Computed values

According to r2SCAN with semicore states, a Ga atom (bonded to 4 O at 1.78 to 1.94 Å) in amorphous In-Ga-Zn oxide (In:Ga:Zn = 1:4:1) (defect-free, quenched sample 6) (remark: such values missed their lab check; a learned potential made the glass) has a C_Q(⁷¹Ga) of 26.5 MHz.
According to RPBE, a single Ni adatom at an A step (with a square microfacet) of Ir(111) (remark: functionals disagree on its spin) has an energy change on moving from the terrace to the foot of the step of -0.956 eV.
At the optB86b-vdW on r2SCAN geometries level, vacancy-mediated Ir diffusion in OsAl (Pm-3m) (on Os's site, paired with a vacancy of Os) (remark: the same calculation in r2SCAN missed its lab check; an upper bound) shows a Q at fixed vacancy concentration of 2.82 eV.
According to optB88-vdW//rev-vdW-DF2, the reaction Co(acac)3(g) + 1/2 Si2H6(g) → CoSi(s) + 9/2 C2H4(g) + 6 CO(g) + 3 H2(g) (acac: acetylacetonate) (remark: this method missed its lab check, putting depositions too far uphill) has a ZPE-uncorrected reaction energy (electronic energies only) of 9.68 eV, a reaction free energy at 200 °C with each gas at 1 bar of -0.20 eV, a reaction free energy at 300 °C with each gas at 1 bar of -2.01 eV and a reaction free energy at 400 °C with each gas at 1 bar of -3.80 eV.
At the r2SCAN meta-GGA level, an isolated 1.62 nm thick (10-10) slab of niobium disilicide (NbSi2) (P6222) (23 atomic layers, both faces Si-terminated and cut 0.66 Å above the next Si layer, 300 K, current along [1-210], by projection on atomic spheres) shows a fraction of the ballistic conductance carried by layer 7 from the top (Si) of 1.0 %, a fraction of the ballistic conductance carried by layer 8 from the top (Si) of 0.8 %, a fraction of the ballistic conductance carried by layer 9 from the top (Nb) of 13.4 %, a fraction of the ballistic conductance carried by layer 10 from the top (Si) of 0.6 %, a fraction of the ballistic conductance carried by layer 11 from the top (Si) of 1.0 % and a fraction of the ballistic conductance carried by layer 12 from the top (Nb) of 8.8 %.
According to HSE06 hybrid DFT, the Si–vacancy complex (Si(As)–V(As)) in gallium arsenide (GaAs) (in its lowest form at each charge) (remark: the pair may not be bound) has a (2−/0) charge transition level above the VBM of 1.07 eV, a rate of change with pressure of E_T − E_V for the (0/-2) level of -54 meV/GPa and a rate of change with pressure of E_C − E_T for the (0/-2) level of 171 meV/GPa.
At the r2SCAN-D4//ωB97X-D3(BJ) level, the gas-phase oxidative-addition pathway from Mo(C6H6)(CO)2 + SiH2Cl2 to Mo(SiH2Cl)(C6H6)Cl(CO)2 (remark: the same calculation in ωB97M-V missed its lab check on transition metals' reaction enthalpies; the path may end in a higher isomer of the product) shows an enthalpy change from reactants to products at 298 K of -101.7 kJ/mol.
According to r2SCAN meta-GGA, oxygen interstitial (O_i) in a-InGaZnO4 quenched at a rate of 270 K/ps (at a site where it rests at charge 0 as a peroxide ion, with O bonded to Ga at 1.98 Å, Ga at 2.12 Å, and O bonded to In at 2.09 Å, In at 2.22 Å) (remark: a learned potential made the glass; not checked against measurements, and a related check on crystals missed; a single hole may be bound too weakly; one site in one model; includes a lasting rearrangement of the glass; a lower form of another sort isn't counted; the holes would rather be in the valence band) has an effective correlation energy U of -0.67 eV.
According to r2SCAN molecular dynamics, the recoil ejection of SiCl from the surface of Cl:Si0.5Ge0.5(100)-2×1 with one terminal Cl on each of the two atoms of every dimer (kick along the outward normal to the group SiCl as a whole, which has 2 Si-Si and 1 Si-Ge bonds to the surface and whose Si lies 2.10 Å below the highest atom, 1.22 nm² cell at 0 K, one trajectory after a recoil of 8.721 eV) has a F_restoring on SiCl at t = 120.33 fs of 0.56 eV/Å and a F_restoring on SiCl at t = 151.7 fs of 0.32 eV/Å.
At the LAK on r2SCAN geometries level, an H atom (of a hydroxyl; nearest O at 0.972 and 2.18 Å; its O has Zn at 1.88 Å (which has 4 O), Zn at 1.97 Å (5 O)) at interstitial H (charge +1; as a hydroxyl; nearest metals Zn at 2.3 Å, Zn at 2.5 Å, Zn at 2.8 Å, Ga at 3.1 Å and Zn at 3.1 Å) in amorphous phase of In-Ga-Zn-O with 3:1:2 cation stoichiometry (remark: such values missed their lab check, which had only other elements; a learned potential made the glass) shows a ²H NMR quadrupolar coupling parameter C_Q of 0.280 MHz and an EFG asymmetry parameter η of 0.05.
At the HSE06//r2SCAN+rVV10 level, Br-substituted m-WO3(001), initially bare, with 0.9 O per nm² removed and 2 Br added for each (1.08 nm² cell) shows a ΔV_vac relative to the unmodified surface, referenced to the bulk-like potential in the slab interior of 0.23 eV.
At the rev-vdW-DF2//r2SCAN+rVV10 level, the reaction ZrBr3* + F* + SiBr4(g) → ZrBr4* + SiFBr3(g) at the added Zr atom (originally bonded to 6 F) on β-ZrF4(100) with one added ZrF4 unit (1.54 nm² cell) (remark: not checked against measurements; a state may be metastable) shows an energy of reaction for ligand uptake of -0.09 eV.